Calculated properties

## Mo2Ti2C3 in R-3m, No. 166, fixed Zr2Mo2C3 cell
HSE06 hybrid DFT results
density of states N(E) averaged over approximately EF ± 0.2 eV: 0.449 states/eV per atom

## Ni4Nb3 in I4/mmm, No. 139
MACE-MPA-0 (machine-learned potential) results
c44: 81.69 GPa
polycrystalline Poisson's ratio ν (Hill average): 0.341

## La3FeO6 in Cmc21, spins alternating (001) planes
DFT (PBEsol) results
average volume per atom: 15.4 Å³/atom

## AlNi6Se2 in I4mm, No. 107, fixed Ni6AlTe2 cell
PBEsol+DMFT results
largest screened d-shell local moment in the paramagnetic phase: 0.468 Bohr magnetons
maximum equal-time d-shell moment: 1.028 Bohr magnetons
ratio of the quasiparticle effective mass to the band mass: 1.955

## Hf2ZrTiO8 in C2/m, +1% biaxial strain in the (001) plane
DFT (PBEsol) results
orientationally averaged effective hole mass (harmonic average): 2.147 m_0
strain-induced change in total energy: 2.036 meV per atom
direction-averaged in-plane stress σip (positive for tension): 2.967 GPa

## alpha-quartz SiO2 in P3221, No. 154, +1.2% shear deformation between [11-20] and [0001]
DFT (PBEsol) results
median optical excitation energy: 12.79 eV
strain-induced change in total energy: 0.301 meV per atom
shear stress: 0.637 GPa

## SnTi3 in Cmcm, No. 63, ε_biax = -1.5% in the (001) plane
r2SCAN meta-GGA results
longest Ti–neighbour distance in the first coordination sphere: 3.003 Å
lattice strain Δd/d0 of the (001) planes: 0.961 %

## Ga4Ta2Sc in I4/mmm, No. 139, +1.5% (001) biaxial strain, out-of-plane dimension fixed
HSE06 hybrid DFT results
density of states N(E) averaged over approximately EF ± 0.2 eV: 0.297 states/eV per atom
strain-induced change in total energy: 7.727 meV per atom
direction-averaged in-plane stress σip (positive for tension): 4.618 GPa

## wurtzite CdSe in P63mc, +4.5% shear strain between [11-20] and [0001]
GAM results
theoretical Eg (direct): 0.470 eV
expt.: unstrained CdSe (P63mc): band gap = 1.7 eV (300 K)

## Sn2Se in P63/mmc, No. 194
PET-MAD-S 1.6 (machine-learned potential) results
enthalpy of formation: 0.02 eV/atom

## Sn2GeS6 in R-3, No. 148
rev-vdW-DF2 results
average volume per atom: 21.9 Å³/atom

## Al2NP in R3m, +1.6% biaxial strain in the (10-10) plane
AK13 results
E_onset (α = 10 μm⁻¹): 3.541 eV
reflectance (589 nm): 20.04 %
589 nm refractive index: 2.621
k (589 nm): 0.013
193 nm refractive index: 2.606
k (193 nm): 2.211

## SnCdPb3Te5 in R3m, No. 160, R3m-ordered, unlike-pair fraction 7%
HSE06 hybrid DFT results
theoretical energy band gap: 0.46 eV

## SbGa3N2P2 in P3m1, No. 156
MACE-MPA-0 (machine-learned potential) results
remark: without LO-TO splitting
highest optical phonon frequency at Γ: 531 cm^-1

## GaCu2AgS4 in Pmn21, No. 31
LDA (VWN) results
theoretical energy band gap: 0.00 eV

## FeGeO2 in P4/nmm, No. 129
r2SCAN+rVV10 results
remark: not the ground state
average volume per atom: 13.8 Å³/atom

## Y3Ru2Au in P4/mmm
DFT-LDA results
density of states N(E) averaged over approximately EF ± 0.2 eV: 0.492 states/eV per atom

## Zn4Mg2Se4TeS in Cm, No. 8
DFT (PBEsol) results
theoretical energy band gap: 1.42 eV

## Mg2HfGeO6 in R3, +3.6% uniaxial strain along [0001], other dimensions held
MN12-SX results
theoretical energy band gap: 5.56 eV

## Ni3Mn3Y5Mg in Imm2, No. 44
HISS results
net spin moment: 1.17 Bohr magnetons per atom

## Ga3Al5N8 in C222, No. 21, +1.5% strain along the [100] axis, no transverse cell relaxation
HSE06 hybrid DFT results
remark: doubtful
orientationally averaged effective hole mass (harmonic average): 0.731 m_0

## Co2Mn2Y in I4/mmm, No. 139, ε_biax = -0.5% in the (110) plane
r2SCAN meta-GGA results
remark: doubtful
average volume per atom: 15.4 Å³/atom

## Ga2NiRh2MnTi2 in P-4m2, No. 115
r2SCAN meta-GGA results
c33: 279.7 GPa
c44: 114.2 GPa
polycrystalline Poisson's ratio ν (Hill average): 0.312
longitudinal wave velocity of the polycrystalline aggregate: 6.097 km s⁻¹
shear sound speed (polycrystalline): 3.186 km s⁻¹
Debye temperature from elastic constants: 448.6 K

## C5H4N2O3Se2 in P-1, No. 2, fixed C5H4N2O3S2 cell
r2SCAN+D3(BJ) results
conduction-band effective mass: 2.24 m_0

## InMoOF2 in P4/mmm, No. 123
SevenNet-l3i5 (machine-learned potential) results
c44: 21.10 GPa
polycrystalline Poisson's ratio ν (Hill average): 0.412
longitudinal wave velocity of the polycrystalline aggregate: 5.160 km s⁻¹
shear sound speed (polycrystalline): 1.999 km s⁻¹
Debye temperature from elastic constants: 265.9 K

## PdHfSb in P-62m, No. 189
AM05 results
average volume per atom: 19.2 Å³/atom

## MnTl3Cl5 in I4/mcm, No. 140
DFT-LDA results
net spin moment: 0.56 Bohr magnetons per atom

## ZnMnAgAsTe4 in I-4, No. 82, fixed AgLiMnAsTe4 cell
r2SCAN meta-GGA results
highest spin moment of any atom: 4.327 Bohr magnetons

## tetragonal CaTiO3 in I4/mcm, -1.5% uniaxial strain along [110]
rigid-ion Morse (force field) results
strain-induced change in total energy: 1.781 meV per atom
σ_uniaxial (tensile > 0): -3.421 GPa

## C20H10I8O4 in P-1
SevenNet-l3i5+D3(BJ) (machine-learned potential) results
average volume per atom: 16.1 Å³/atom

## AuPd2Te6 in P-31m, No. 162
r2SCAN+rVV10 results
enthalpy of formation: -0.25 eV/atom

## ZnZr6Sb2 in P-62m, No. 189
PET-OMat-S (machine-learned potential) results
lowest zone-centre optic mode frequency (negative when imaginary): 92.24 cm^-1